* Si(100)-(2×1), with one H on each dimer atom, then modified (H replaced by I: 3.4 per nm²), recoil ejection of I from the surface, kick along the outward normal to the I atom, which has 1 I-Si bond to the surface and is outermost, 1.18 nm² cell at 0 K: r2SCAN molecular dynamics (remark: not checked against measurements) estimated outward translational energy of the desorbed I atom after a recoil of 4.355 eV 0.18 eV, estimated outward translational energy of the desorbed I atom after a recoil of 4.594 eV 0.45 eV